compound & space group & functional & result \\
\hline
Ba5Pb3 & I4/mcm & r²SCAN+rVV10 & mean atomic volume 44.1 Å³/atom \\
MnFeSiN3 & Cc & r2SCAN & theoretical Eg 0.46 eV \\
TiSnS3 & P21/m & r²SCAN+rVV10 & formation enthalpy -1.07 eV/atom \\
CoRuF8 & P-1, triclinic & r2SCAN & formation enthalpy -1.98 eV/atom \\